First-principles data

| compound | space group | system | functional | remark | result |
|---|---|---|---|---|---|
| an isolated pair of neutral Ne and Cs atoms | - | lowest electronic state found, head-on collision, by centre-of-mass energy | scalar-relativistic r2SCAN | not checked against measurements; the basis may hold a barely bound electron too tightly | distance of closest approach (at 3000 eV) 0.339 Å |
| scandium-doped HfO2, monoclinic P21/c polymorph, 6.25% cation-site substitution, 1.56% of O sites vacant as compensation | - | 0 GPa, Hf30Sc2O63 quasirandom supercell, single configuration | GGA-PBEsol | not checked against measurements | mean optical permittivity 4.91 |
| gaseous FeOF | - | name: fluorooxoiron | B2GP-PLYP-D3(BJ)//ωB97X-D3(BJ) | not checked against measurements; the double hybrid and the other functionals disagree; a ground state's spin is unsure; spin-contaminated; an electronic state is unsure | adiabatic ionization energy 11.59 eV |
| the reaction CH3C(C)CHC(C)CH2* + O* → CH3C(C)CHC(C)CH* + OH* on Ru(0001) | - | - | RPBE//rev-vdW-DF2 | - | activation barrier from the separately adsorbed reactants 1.85 eV |
| Mo self-diffusion along the Σ3 (112)[1-10] symmetric tilt grain boundary in bcc Mo | - | - | GGA-PBEsol | the same calculation in r2SCAN missed its lab check | migration barrier of the Mo vacancy (along [1-10]) 1.26 eV; migration barrier of the Mo vacancy (along [11-1]) 1.05 eV; migration barrier of the Mo self-interstitial (along [11-1]) 0.00 eV |
| amorphous hydrogenated silicon carbonitride (a-SiCN:H) containing 39 at.% hydrogen (Si36N22C28H54 model) | - | reaction Si-H + HCl → Si-Cl + H2 of one molecule with one Si-H bond, scission of one typical 1.5 Å bond, first shell of attacked Si: 1 H + 1 N + 2 C, of departing H: 1 Si | rev-vdW-DF2 on r2SCAN+rVV10 geometries | not checked against measurements; the glass is a bond-switching model | energy of the molecule beside the bond before it reacts (relative to the free gas and the empty glass) -0.46 eV |
| first intermediate in the aqueous cleavage of the Si-N bond of SiH(NH2)2-NHSiH3 (a cluster model of hydrogen-rich nitride or polysilazane) by acid hydrolysis with H3O⁺ | - | 3 further explicit waters, etchant at 1 mol/L, associative path; at this point: adduct | B3LYP-D4/C-PCM | - | Si-N distance (bond to the leaving group) 1.728 Å; Si-O distance (new bond) 1.896 Å; angle between the new bond and the bond to the leaving group 90 degrees |
| Si(110), with one H on each top Si atom | - | recoil ejection of H from the surface, kick along the outward normal to the H atom, which has 1 H-Si bond to the surface and is outermost, 1.25 nm² cell at 0 K | HSE06 on r2SCAN geometries | the same calculation in r2SCAN missed its lab check on differences between elements' cohesive energies | frozen-atom removal energy (to take neutral H far away with every atom frozen) 3.48 eV |
| zinc-blende AlAs | F-43m | C on As's site | HSE | - | distance from the C atom to its nearest neighbour, Al (charge -1) 2.04 Å; displacement of the C atom from the lattice site (charge -1) 0.01 Å |
| Ti–O bond cleavage in Ti(OH)3-OTi(OH)3 (a cluster model of TiO2) by Cl⁻ in aqueous solution | - | with 3 more explicit water molecules and 1 mol dm⁻³ etchant, entering group attaches to the metal first, not the most favourable route found | PBE0-D3(BJ)/SMD//B3LYP-D4 | this method missed its lab check; the metal has fewer neighbors than in many solids, so may react far more easily than its film; the metal may hold too few waters; ωB97M-V's barriers on metals are below measured ones; forms with a further bridge, which can be much lower, were left out | Gibbs energy barrier at 25 °C (largest rise from the reactants or any minimum reached first) 68.2 kJ/mol |
| a free-standing (100) film of 8 cation layers cut from monoclinic (P21/c) ZrO2 | - | bare | HSE06 on r2SCAN+rVV10 geometries | this method missed its lab check; the k-mesh can miss a band edge | ionisation energy (from the bulk band edge, mean of both faces) 8.50 eV |
| gallium-doped tetragonal Hf0.5Zr0.5O2 (space group P42/nmc) with Ga on 6.25% of its cation sites and compensating vacancies on 1.56% of its O sites | - | lattice-matched to the polar phase's (001) plane under 0% biaxial strain, own minimum-energy orientation, cation disorder from a single Hf15Zr15Ga2O63 SQS | GGA-PBEsol | not checked against measurements; the tetragonal cell is distorted, and is tetragonal only on average | shortest edge of the pseudocubic cell 5.023 Å; middle edge of the pseudocubic cell 5.058 Å; longest edge of the pseudocubic cell 5.235 Å |